{"formula": "HF/H3PO4-mediated aqueous cleavage of the B-O bond, borosilicate glass cluster model B(OH)F-OSi(OH)3", "case": "1 M pre-complexed etchant, +3 explicit H2O, associative route", "xc": "ωB97M-V/SMD//B3LYP-D4", "remark": "this method missed its lab check; no saddle was found, so a constrained structure stands in for it", "electronic energy of the third transition state relative to the separated reactants, B-O breaks and 2 H transfers [kJ/mol]": -33.6}